We ran DFT (PBEsol) on Ta substituting for Ti in Ti2Co3Al (Cmmm) (1 in 8) and found that its ΔE_sub is 0.75 eV.
We ran OFR2 on Pb substituting for In (site 1 of 2) in YScInN3 (C2) (1 in 6) and found that its total spin magnetic moment of the cell is 0.925 μB and its maximum local spin moment is 0.193 μB.
We ran r2SCAN meta-GGA on orthorhombic Ni-Au-In-Co compound Ni10Au2In3Co (Pmmm, No. 47) and found that its electronic DOS in a window of about ±0.4 eV centered on the Fermi energy is 0.793 states/eV per atom, its degree of spin polarisation around E_F is -57.60 %, its maximum local spin moment is 2.256 μB and its alloy formation enthalpy from the I4/mmm parent compounds Ni5AuIn2 and Ni5AuCo2 is 20.66 meV atom⁻¹.
When a substitutional cobalt impurity at the copper site (CoCu) in orthorhombic cesium neptunium copper sulfide (CsNpCuS3) (Cmcm, No. 63) (1/6 substitution) is calculated with HSE06 hybrid DFT (remark: doubtful: it includes the strain energy of another functional's geometry), the ΔE_sub is 0.07 eV.
When tetragonal ruthenium niobium oxide (RuNbO4) (I41md, No. 109) is calculated with r2SCAN meta-GGA, the unit cell dimension a is 6.793 angstrom, the c-axis lattice parameter is 5.811 angstrom, the theoretical density is 6.391 g/cm^3, the mean NN distance is 1.968 angstrom and the shortest interatomic contact is 1.929 angstrom.
When the (010) surface plane of orthorhombic gallium tantalum oxide (GaTaO4) (Pna21, No. 33) (film thickness 9.3 Å) is calculated with DFT (PBEsol), the surface formation energy is 1.68 J/m^2.
When the (11-20) surface of Bi2Sb2Te3 (R-3m) (10.9 Å film) is calculated with HISS (remark: doubtful: it includes the strain energy of another functional's geometry), the surface formation energy is 0.40 J/m^2.
We ran HSE06 hybrid DFT on a (11-20) film of aluminum boride (AlB2) (~8 Å thick, outermost Al replaced by Cd) and found that its electronic DOS in a window of about ±0.2 eV centered on the Fermi energy is 0.160 states/eV per atom.
When the (100) surface plane of tetragonal GaMoO4F (P4/nmm, No. 129) (film thickness 16.9 Å) is calculated with HSE06 hybrid DFT, the E_vac − E_CBM is 4.65 eV.
When Cl substituting for O in CaCo3V4O12 (Im-3) (1 in 24) is calculated with DFT-LDA (remark: doubtful: the cells may differ in a second way, such as a distortion that only some of them made, so their differences needn't come from the stated change), the degree of spin polarisation around E_F is -35.46 %, the total spin magnetic moment of the cell is 16.14 μB and the maximum local spin moment is 2.257 μB.
When a neutral vacancy on the aluminum sublattice (VAl) (site 4 of 4) in monoclinic yttrium scandium aluminum nitride (YSc3Al4N8) (Cm, No. 8) (48-atom cell, μ_i = μ_i(pure element)) is calculated with DFT (PBEsol) (remark: doubtful), the E_form is 7.33 eV.
When the neutral cesium self-interstitial (Cs_i) in monoclinic CsC2O2 (C2/m, No. 12) (40-atom host supercell) is calculated with TASK, the total spin magnetic moment of the cell is 1 μB and the maximum local spin moment is 0.091 μB.
We ran r2SCAN+rVV10 on a neutral hydrogen interstitial (H_i) in rhombohedral sodium lanthanum iron oxide (NaLa2FeO6) (R-3, No. 148) (30-atom cell, μ_i = μ_i(pure element)) and found that its E_form is -0.14 eV.
When the (100) surface of CsYbI3 (Pnma) (8.6 Å film) is calculated with DFT (PBEsol), the surface formation energy is 0.19 J/m^2.
When the (110) surface plane of monoclinic copper gold telluride (CuAu2Te4) (C2/m, No. 12) (film thickness 7.9 Å) is calculated with HSE06 hybrid DFT, the calculated bandgap is 0.00 eV.
We ran TASK on a sheet of rhombohedral Sb2SSe2 (R-3m, No. 166) (2 layers thick) and found that its E_vac − E_CBM is 4.30 eV.